First-principles data

*Ru(CH2CHCHCH2) → *Ru + *CH2CHCHCH2 on Ru(10-11) was studied in optB88-vdW//rev-vdW-DF2 (remark: the same calculation in rev-vdW-DF2 missed its lab check), where its activation energy from the adsorbed reactant equals 0.38 eV. The reaction N-H* + MoO2Cl2 → N-MoO2Cl* + HCl at a full inhibitor layer of phenol (bound by phenol → C6H5O* + H*; 1.7 per nm²) on non-crystalline Si3N4 with 4.3 surface NH2 and 4.3 surface NH per square nanometer (1.16 nm² supercell, gas pressure 10 Pa) was studied in transition-state theory on HSE06-D3(BJ)//r2SCAN+rVV10 (remark: not checked against measurements; its edge-sharing tetrahedra may be unusually reactive; one patch of a glass that a learned potential made; the slab has a lower form; with estimated vibrations), where its common logarithm of the net per-site reaction rate in s⁻¹ at 250 °C, competition from other reactions ignored equals 1.2, its common logarithm of the net per-site reaction rate in s⁻¹ at 400 °C, competition from other reactions ignored equals 2.2 and its common logarithm of the net per-site reaction rate in s⁻¹ at 550 °C, competition from other reactions ignored equals 1.8.